First-principles data

Compound, Case, Theory, Result
aqueous [MoO(OH)5]²⁻ ion, "spin-1/2, in a distorted octahedral environment", B3LYP-D4/C-PCM with no outer waters, bond length from Mo to oxo 1.728 Å; shortest bond length from Mo to hydroxide 2.009 Å; longest bond length from Mo to hydroxide 2.147 Å
[MoO(OH)4]− in water, "distorted square pyramidal, doublet", B3LYP-D4/C-PCM with no outer waters, bond length from Mo to oxo 1.706 Å; bond length from Mo to hydroxide 1.979 Å